| crystal | space group | method | Fermi-level DOS projected onto La 5d orbitals (per eV per La atom) | Fermi-level DOS projected onto La 4f orbitals (per eV per La atom) | Fermi-level DOS projected onto Ir 5d orbitals (per eV per Ir atom) |
|---|---|---|---|---|---|
| Ir₂Mg₃La | C2/m | DFT-r2SCAN | 0.47 | 0.051 | 0.34 |